Calculated properties

compound; symmetry; case; functional; remark; result
bare tetragonal W2N(001), of the β-Mo2N type; -; "surface N atom (bonded to 5 W; level with the surface's top heavy atom; one of 8 alike)"; r2SCAN+rVV10; the surface is metastable, as it has a lower form; "minimum bond distance r_min(N–W) 2.16 Å; largest bond length d(N–W) 2.21 Å"
β-Ga2O3; C2/m; Cu on Ga's site, octahedral Ga site, neutral, 2 unpaired electrons; DFT-PBEsol; -; "on-site spring constant k_min of copper in the most compliant direction 13.5 eV/Å²; middle eigenvalue of the on-site force-constant matrix of Cu 18.2 eV/Å²; on-site IFC of Cu (stiffest axis) 18.8 eV/Å²"
O-site vacancy in 1:2 In:Ga amorphous oxide (cation atomic ratio); -; mean over samples; DD-PBE0; "a learned potential made the glass; not checked against measurements"; depth of the thermodynamic transition level ε(+2/0) below the CBM, using the most stable site for each charge 0.28 eV
amorphous Ta2O5 with 4.7 OH per nm²; -; "reaction O-H* + MoO2Cl2 → O-MoO2Cl* + HCl at a full inhibitor layer of bis(dimethylamino)dimethylsilane (bound by SiMe2(NMe2)2 + H* → SiC4H12N* + C2H7N; 3.1 per nm²), 1.27 nm² cell, gas at 10 Pa"; transition-state theory on HSE06-D3(BJ)//r2SCAN+rVV10; "not checked against measurements; an unconfirmed saddle; one patch of a glass that a learned potential made; the slab has a lower form; with estimated vibrations"; "Arrhenius activation energy E_a with the adsorbed state as initial state, T = 400 °C 1.36 eV; log10 of the first-order rate constant for reaction of the adsorbed species, in s⁻¹, at 400 °C 3.1; base-10 logarithm of the reverse rate coefficient in s⁻¹ at 400 °C 12.8; log10 of the reaction probability at 400 °C -8.3"
amorphous InGaZnO4 of low density (5.53 g/cm³); -; In atom (bonded to 6 O at 2.09 to 2.41 Å), defect-free, quenched sample 4; DFT-r2SCAN; "such values missed their lab check, which had only other elements; a learned potential made the glass"; "¹¹⁵In quadrupolar coupling constant C_Q -145 MHz; EFG asymmetry parameter η 0.49"
isolated system of one neutral zinc atom and one neutral thallium atom; -; lowest electronic state found, head-on collision, by centre-of-mass energy; scalar-relativistic CCSD(T); "not checked against measurements; lacks spin-orbit coupling, which matters here"; "distance of closest approach at 1 eV 2.194 Å; distance of closest approach at 3 eV 1.971 Å; distance of closest approach at 10 eV 1.694 Å; distance of closest approach at 30 eV 1.435 Å; distance of closest approach at 100 eV 1.159 Å"
Pd5Ga3; Pbam; r2SCAN structure, axes c < a < b; DFT-HSE06; -; average carrier speed at the Fermi level 5.97 ×10⁵ m/s
amorphous In-Ga-Zn oxide (In:Ga:Zn = 5:1:3); -; "Zn atom (bonded to 4 O; 2.55 Å from the defect) at an O vacancy holding two H (charge +2; as one H on metal and a hydroxyl; the missing O was bonded to 3 In and 1 Ga; nearest metals Ga at 1.8 Å, In at 2.3 Å, In at 2.3 Å, In at 2.3 Å and In at 3.5 Å)"; LAK on r2SCAN geometries; "such values missed their lab check; a learned potential made the glass"; ⁶⁷Zn C_Q 37.5 MHz
the aqueous equilibrium [Ru(H2O)6]³⁺ + C4H2O4²⁻ ⇌ [Ru(C4H3O4)(OH)(H2O)4]⁺ + H2O; -; ligand, in any protonation state: maleate; ωB97M-V/SMD//B3LYP-D4 with 12 explicit outer waters; "this method missed its lab check; the method's mean absolute error on like measurements is 1.8 log units"; "binding constant expressed as log10 K at 25 °C 6.8; standard-state reaction Gibbs free energy (25 °C) -38.7 kJ mol⁻¹"
adsorbate-free Cu(111) surface; -; ordered monolayer of the thiol C6HF5S (R-SH → RS* + ½ H2, R = pentafluorophenyl); BEEF-vdW on rev-vdW-DF2 geometries; "not checked against measurements; without the metal adatoms that real thiolates bind; a small difference, which magnifies errors"; "differential reaction energy per molecule from 2.60 to 3.04 molecules/nm² (negative = favorable) -1.5 eV; differential reaction energy per molecule from 3.04 to 3.64 molecules/nm² (negative = favorable) 0.1 eV"
cubic Li2AuGe; #216; r2SCAN structure; LAK; -; ρ₀λ product (constant mean free path approximation) 11.0 ×10⁻¹⁶ Ω m²
thermal ALD of Ru on Ru(0001) using RuH2(PF3)4 and H2O; -; doses: 10 Pa for 2 s then 100 Pa for 10 s, with 5 s purges; a mean-field microkinetic model on rev-vdW-DF2 (worse than guessing on published processes); "this model missed its lab check; no growth of Ru, with solid RuO2 favoured; that may be false, as this functional puts deposition too far uphill; not yet steady"; net growth per cycle (GPC) of Ru at 200 °C 0.14 atoms/nm²
trigonal Cu2Al3; #164; paired Cu and Al vacancies; DFT-r2SCAN; "not checked against measurements; its lowest form is 2 × Cu vacancy plus Cu on Al's site; a lower path may exist"; "saddle-point volume minus initial-state volume for a basal-plane jump 5.2 Å^3; effective attempt frequency from the Vineyard formula, within the basal plane 2.2 THz; absolute value of the imaginary vibrational frequency at the transition state for diffusion within the basal plane 2.2 THz"
aqueous cleavage of the B-N bond of B(NH2)(OH)-NHB(NH2)2 (a cluster model of boron nitride) by F⁻; -; 3 further explicit waters, etchant at 1 mol/L, an alternative to the lowest path found, associative path; r2SCAN-D4/SMD//B3LYP-D4; this method missed its lab check; effective activation Gibbs energy at 25 °C (maximum rise above the lowest preceding minimum, reactants included) 87.4 kJ mol⁻¹
the gas-phase addition WOF4 + N2H4 → W(NH2NH)(OH)F4; -; -; PBE0-D3(BJ)//ωB97X-D3(BJ); not checked against measurements; enthalpy of activation at 298 K (singlet pathway, from separated reactants) 29.6 kJ mol⁻¹
SiMe3Cl adsorbed on AlN(0001), with NH2 on three in four of the top Al atoms and NH3 on the rest; -; coverage 1.00 per nm², intact; rev-vdW-DF2//r2SCAN+rVV10; "not checked against measurements; the slab has an unscreened polarization field"; adsorption energy, defined as E(adsorbate/surface) − E(surface) − E(free adsorbate) -0.37 eV
aqueous oxidation of the Si-H bond of Si(AsH2)(SiH3)(OH)-H (a cluster model of silicon with arsenic) by peracetic acid; -; 3 further explicit waters, etchant at 1 mol/L, one-step oxidation; ωB97M-V/SMD//B3LYP-D4; this method missed its lab check; "ΔE_elec of the reactant complex vs. separated reactants -42.0 kJ mol⁻¹; electronic energy of the transition state relative to the separated reactants (Si-O forms, H-O forms, Si-H breaks, O-O breaks and H transfer) 58.5 kJ/mol; electronic energy of the exit-channel complex relative to the separated-reactant asymptote -494.2 kJ mol⁻¹"
W(110) (clean surface); -; "reaction Zr(NMe2)4 → C8H23N4Zr* + H* (by C-H scission; Zr(NMe2)4 = tetrakis(dimethylamido)zirconium) at a full inhibitor layer of aniline (bound by aniline → C6H6N* + ½ H2; 2.0 per nm²), 1.48 nm² cell"; optB88-vdW//r2SCAN+rVV10; "not checked against measurements; its electronic state is in doubt"; activation barrier relative to the adsorbed state 0.64 eV
surface reaction SiF3I* → SiF3* + I* on the Si-terminated MnP-type RhSi(011) surface (axes b < a < c); -; -; rev-vdW-DF2; -; "length of the breaking Si-I bond in the transition state 2.59 Å; ν_imag of the transition state (magnitude, slab frozen) 83 cm-1; q_Bader(ads) at the TS -0.17 e; ΔZPE‡ (forward) -0.02 eV"
gaseous ZnCl(StBu); -; -; PBE0-D3(BJ); -; "electric dipole moment 2.66 D; HOMO level -7.01 eV; theoretical ΔE_HOMO-LUMO 5.96 eV; E_ZPVE 327.4 kJ mol⁻¹; standard molar entropy S°_m(298 K) 416 J/(mol K); harmonic wavenumber of the strongest infrared band 3099 cm-1"
anatase-phase TiO2(101) slab, bare at the start, after O → 2 F replacement at 1.7 O sites per nm²; -; reaction O(surface) + F2(g) → 2 F(surface) + 1/2 O2(g), 1.16 nm² cell; HSE06//r2SCAN+rVV10; not checked against measurements; mean reaction energy between zero coverage and this coverage -4.54 eV
a single Rh adatom at an A step (with a square microfacet), with Si in every second site of its edge, of Rh(111); -; -; transition-state theory on PBEsol; "the same calculation in r2SCAN+rVV10 missed its lab check on barriers; the adatom is metastable, as it's lower once it enters or rearranges the surface; the added element's arrangement is assumed; the prefactor is assumed, and may be tenfold off; only a scale, as the barrier is under 3 kT"; "interlayer mass-transport rate per path, exchange mechanism, downward, at 100 °C 1.2e+11 s⁻¹; interlayer mass-transport rate per path, exchange mechanism, downward, at 250 °C 2.8e+11 s⁻¹; interlayer mass-transport rate per path, exchange mechanism, downward, at 400 °C 4.4e+11 s⁻¹"
gaseous InClBr2⁻; -; doublet, anion of: dibromochloroindium; ωB97X-D3(BJ); -; "Hirshfeld charge of the indium atom 0.21 e; Hirshfeld charge of the chlorine atom -0.41 e; Hirshfeld charge per Br atom -0.40 e; Hirshfeld N_α − N_β for the In atom 0.65; Hirshfeld N_α − N_β for the Cl atom 0.10; integrated spin density on each Br atom (Hirshfeld partitioning) 0.12"
cubic nickel monoaluminide (NiAl); #221; surface step running in the [010] direction on the (100) facet with aluminum termination, unreconstructed, one layer high, from the vicinal (301) surface with terraces 8.6 Å wide, lowest-energy edge termination in PBEsol at midway chemical potentials, whose least coordinated atom is Al with 8 neighbours, with 0.5 fewer Al atoms per period than the crystal and its terraces would have; RPBE on rescaled PBEsol geometries; "the same calculation in r2SCAN+rVV10 missed its lab check; not converged with the slab's thickness or the k-mesh; the unreconstructed terrace may be unstable against steps"; "formation energy per step period at the center of the chemical potential range bounded by the pure elements -67 meV; step formation energy β per unit length (chemical potentials halfway between the elemental limits) -23.1 meV/Å; step formation energy per period in the Ni-rich limit (μ_Ni of pure Ni) -389 meV; step formation energy per period in the Al-rich limit (μ_Al of pure Al) 255 meV"